Computed values

Crystal	Case	Theory	Remark	Result
SiI2OH* dissociation to SiI2* + OH* on Si-terminated WSi2(112) (tetragonal phase)	-	harmonic transition-state theory on rev-vdW-DF2	this method missed its lab check on barriers; a pose with a barely broken bond is lower; no saddle, as the path falls straight to the products	log₁₀(k_−1/s⁻¹), reverse step, per site with θ = 1 for each reacting adsorbate, T = 300 °C 10.0
step in which adsorbed MoF6 and adsorbed B react to give adsorbed MoF5 and adsorbed BF on Mo(321)	-	harmonic transition-state theory on r²SCAN+rVV10//rev-vdW-DF2	the same calculation in rev-vdW-DF2 missed its lab check on barriers; only an estimate, as no saddle converged; a reactant or product has no intact minimum	log₁₀(k_−1/s⁻¹), reverse step, per site with θ = 1 for each reacting adsorbate, T = 300 °C -14.4
the reaction H2O* + Cl* → HCl* + OH* on Si-terminated PtSi(011) (axes b < a < c)	-	harmonic transition-state theory on RPBE//rev-vdW-DF2	-	log₁₀(k_−1/s⁻¹), reverse step, per site with θ = 1 for each reacting adsorbate, T = 300 °C 11.1
dissociation of SiCl* into Cl* and Si* on Si-terminated C54 TiSi2(111)	-	harmonic transition-state theory on r²SCAN+rVV10//rev-vdW-DF2	the same calculation in rev-vdW-DF2 missed its lab check on barriers; the surface itself rearranges	log₁₀(k_−1/s⁻¹), reverse step, per site with θ = 1 for each reacting adsorbate, T = 300 °C 8.0
NH3* → NH2* + H* on Ru(10-15) already carrying 5.9 × 10¹⁴ C2H5/cm²	supercell area of 1.35 nm²	harmonic transition-state theory on RPBE//rev-vdW-DF2	the layer rearranges into a lower form than its reference; the layer has a lower arrangement that the search missed; the layer rearranges into a higher form than its reference, and a lower one may exist; the search may have missed a lower arrangement of the layer	log₁₀(k_−1/s⁻¹), reverse step, per site with θ = 1 for each reacting adsorbate, T = 300 °C 1.1
reaction HF* → F* + H* on N-terminated ε-TaN(10-11)	-	harmonic transition-state theory on r²SCAN+rVV10//rev-vdW-DF2	the same calculation in rev-vdW-DF2 missed its lab check on barriers; no saddle, as the path falls straight to the products; a reactant or product has no intact minimum	log₁₀(k_−1/s⁻¹), reverse step, per site with θ = 1 for each reacting adsorbate, T = 300 °C -10.4
decomposition of adsorbed MoH2 to adsorbed MoH and adsorbed H on the silicon-terminated (10-11) face of hexagonal MoSi2	-	harmonic transition-state theory on r²SCAN+rVV10//rev-vdW-DF2	the same calculation in rev-vdW-DF2 missed its lab check on barriers; the barrier may be far too high, as the path may not begin at the reactant's lowest pose	log₁₀(k_−1/s⁻¹), reverse step, per site with θ = 1 for each reacting adsorbate, T = 300 °C 9.1
bond scission of adsorbed SiH2F2 that gives SiHF2* and H* on rhodium (111)	-	harmonic transition-state theory on optB88-vdW//rev-vdW-DF2	the same calculation in rev-vdW-DF2 missed its lab check on barriers; it probably has a faster way to split; no saddle was found on the path; a reactant or product has no intact minimum	log₁₀(k_−1/s⁻¹), reverse step, per site with θ = 1 for each reacting adsorbate, T = 300 °C 2.4
the reaction AlH(hfac)* → AlH* + hfac* on Ir(111)	hfac: hexafluoroacetylacetonate	harmonic transition-state theory on rev-vdW-DF2	this method missed its lab check on barriers	log₁₀(k_−1/s⁻¹), reverse step, per site with θ = 1 for each reacting adsorbate, T = 300 °C 10.8
dissociation of adsorbed CHCHCHCC into adsorbed CHCHCH and C2 on the Si-terminated CoSi2(111) surface precovered with 16.1 silicon atoms per nm²	supercell area of 1.12 nm²	harmonic transition-state theory on RPBE//rev-vdW-DF2	the surface itself rearranges; the products may have a lower form, or attract	log₁₀(k_−1/s⁻¹), reverse step, per site with θ = 1 for each reacting adsorbate, T = 300 °C 8.0
the reaction SiHOCH(CH2N(CH3)2)(CH3)* → dmap* + SiH* on Ni/Si-terminated NiSi(111)	dmap: 1-dimethylamino-2-propoxide	harmonic transition-state theory on rev-vdW-DF2	this method missed its lab check on barriers; the saddle has no imaginary mode on a rigid slab; the barrier may be too low, as DFT didn't follow the whole path	log₁₀(k_−1/s⁻¹), reverse step, per site with θ = 1 for each reacting adsorbate, T = 300 °C 3.5
reaction Al(C2H5)2(Cp)* → Al(C2H5)(Cp)* + C2H5* on Al-terminated γ-TiAl(110)	-	harmonic transition-state theory on RPBE//rev-vdW-DF2	no saddle was found on the path	log₁₀(k_−1/s⁻¹), reverse step, per site with θ = 1 for each reacting adsorbate, T = 300 °C 8.4; log10 of the reaction probability per incident gas molecule at 300 °C -8.9